According to DFT (PBE), NiCu4 (C2/m) has a lattice parameter a of 8.449 Å, a lattice parameter b of 2.551 Å, a lattice constant c of 6.246 Å, a ρ of 8.874 g/cm³, an average nearest-neighbor distance of 2.529 Å and a β angle of the conventional unit cell of 119.5 deg.

At the DFT (PBEsol) level, rhombohedral LiVF3 (R-3) shows a lattice parameter a of 4.829 Å, a lattice constant c of 15.07 Å, a ρ of 3.761 g/cm³, an average nearest-neighbor distance of 1.933 Å, a shortest bond length from Li to its first coordination sphere of 1.902 Å and a largest Li–ligand distance in the first coordination shell of 2.122 Å.